When an aluminum-on-lanthanum substitution (Al_La) in hexagonal lanthanum sesquioxide (charge +1, spin 1/2, about Cs symmetry, nucleus: La with 7 O at 2.35 to 2.74 Å, 2.74 Å from the atom with the most spin, mean of 2 alike) is calculated with HSE06 (remark: the isotropic part lacks core polarization), the principal ¹³⁹La hyperfine value (smallest in size) is -13.5 MHz, the principal ¹³⁹La hyperfine value (middle in size) is -14.6 MHz and the principal ¹³⁹La hyperfine value (largest in size) is -17.0 MHz.